DFT results

cubic ZnSe (110) grown on rhombohedral Ca2PI (10-11) was studied in r2SCAN+rVV10, where its ideal work of separation equals 0.346 J m-2, its shortest nearest-neighbor distance across the interface equals 2.59 angstrom and its interface dipole barrier equals -0.0277 eV.
a cubic RhSi (100)/cubic In2O3 (100) stack was studied in r2SCAN+rVV10 with HSE06 band edges (remark: this method failed a lab check: a barrier's change between two metals on one substrate), where its n-SBH equals -0.266 eV and its p-SBH equals 2.87 eV.